Calculated properties

clean Cu(111) surface, reaction [C2H3O2]* + AlMe2(OiPr) → Me* + [C2H3O2]AlMe(OiPr)* (AlMe2(OiPr) = isopropoxodimethylaluminium) at a full inhibitor layer of acetic acid (bound by AcOH → C2H3O2* + ½ H2; 6.7 per nm²), at a gas pressure of 10 Pa, in a 1.48 nm² simulation cell; transition-state theory on r²SCAN+rVV10 (remark: not checked against measurements; a chelated product may be lower; from a constrained structure, not a true saddle; with estimated vibrations); log10 of the net rate per site in s⁻¹, ignoring competing reactions (150 °C): -0.1; log10 of the net rate per site in s⁻¹, ignoring competing reactions (250 °C): -0.4; log10 of the net rate per site in s⁻¹, ignoring competing reactions (350 °C): -0.6
amorphous SiO2 with 4.1 OH per 100 Å² of surface, reaction pyrrole → NC4H4* + H* (by N-H scission, opening one of the surface's Si-O bonds), at a gas pressure of 10 Pa, in a 1.45 nm² simulation cell; transition-state theory on r²SCAN+rVV10 (remark: this method missed its lab check on sticking probabilities; one patch of a glass that a learned potential made; the adsorbed and transition states count from slightly different forms of the surface; the product can fall back, so it assumes a further step that takes 1 s; the slab has a lower form; with estimated vibrations); log10 of the net rate per site in s⁻¹, ignoring competing reactions (150 °C): -15.4; log10 of the net rate per site in s⁻¹, ignoring competing reactions (250 °C): -13.0; log10 of the net rate per site in s⁻¹, ignoring competing reactions (350 °C): -13.0; log10 of the net rate per site in s⁻¹, ignoring competing reactions (450 °C): -13.1
amorphous HfO2 with 6.7 OH per 100 Å² of surface, reaction Ru(tmm)(CO)3 → Ru(tmm)(CO)2* + CO (Ru(tmm)(CO)3 = tricarbonyl(trimethylenemethane)ruthenium) at a full inhibitor layer of (dimethylamino)trimethylsilane (bound by SiMe3(NMe2) + H* → SiC3H9* + C2H7N; 2.5 per nm²), at a gas pressure of 10 Pa, in a 1.19 nm² simulation cell; transition-state theory on optB88-vdW//r²SCAN+rVV10 (remark: not checked against measurements; a higher saddle may lie on the way; an unconfirmed saddle; one patch of a glass that a learned potential made; the separated products may be too high; with estimated vibrations); log10 of the net rate per site in s⁻¹, ignoring competing reactions (150 °C): -25.6; log10 of the net rate per site in s⁻¹, ignoring competing reactions (250 °C): -20.8; log10 of the net rate per site in s⁻¹, ignoring competing reactions (350 °C): -17.5
bare Ru(0001), reaction [C11H19O2]* + HfCp(NMe2)3 → NMe2* + [C11H19O2]Hf(C5H5)(NMe2)2* (HfCp(NMe2)3 = (cyclopentadienyl)tris(dimethylamido)hafnium) at a full inhibitor layer of 2,2,6,6-tetramethyl-3,5-heptanedione (enol) (bound by Hthd → C11H19O2* + ½ H2; 1.9 per nm²), 1.57 nm² cell, gas at 10 Pa; transition-state theory on optB88-vdW//r²SCAN+rVV10 (remark: not checked against measurements; from a constrained structure, not a true saddle; the final products' energy is unknown; with estimated vibrations); log10 of the net rate per site in s⁻¹, ignoring competing reactions (150 °C): -30.9; log10 of the net rate per site in s⁻¹, ignoring competing reactions (250 °C): -26.3; log10 of the net rate per site in s⁻¹, ignoring competing reactions (350 °C): -23.2
bare W(110), reaction Hf(NMe2)4 → C8H23HfN4* + H* (by C-H scission; Hf(NMe2)4 = tetrakis(dimethylamido)hafnium) at a full inhibitor layer of trimethoxy(phenyl)silane (bound by SiPh(OMe)3 → SiC9H13O3* + ½ H2; 1.3 per nm²), less one molecule per cell,, 1.48 nm² cell, gas at 10 Pa; transition-state theory on r²SCAN+rVV10 (remark: not checked against measurements; with estimated vibrations); log10 of the net rate per site in s⁻¹, ignoring competing reactions (150 °C): 4.1; log10 of the net rate per site in s⁻¹, ignoring competing reactions (250 °C): 4.1; log10 of the net rate per site in s⁻¹, ignoring competing reactions (350 °C): 4.0
NH2/NH-terminated amorphous Si3N4 (4.3 NH2/nm², 4.3 NH/nm²), reaction N-H* + Hf(NMe2)4 → N-Hf(NMe2)3* + HNMe2 (Hf(NMe2)4 = tetrakis(dimethylamido)hafnium) at a full inhibitor layer of HCOOH (bound by HCOOH + NH2* → CHO2* + NH3; 4.3 per nm²), at a gas pressure of 10 Pa, in a 1.16 nm² simulation cell; transition-state theory on ωB97M-V//r²SCAN+rVV10 (remark: not checked against measurements; an unconfirmed saddle; its edge-sharing tetrahedra may be unusually reactive; one patch of a glass that a learned potential made; the separated products may be too high; the slab has a lower form; with estimated vibrations); log10 of the net rate per site in s⁻¹, ignoring competing reactions (150 °C): 0.1; log10 of the net rate per site in s⁻¹, ignoring competing reactions (250 °C): -0.8; log10 of the net rate per site in s⁻¹, ignoring competing reactions (350 °C): -1.3